Computed values

r2SCAN+DMFT at 600 K with a fixed double counting, paramagnetic run on B4CaFe4 in No. 86, double counting: fixed, kelvin: 600 finished: Eg (DMFT, paramagnetic) = 0.0 eV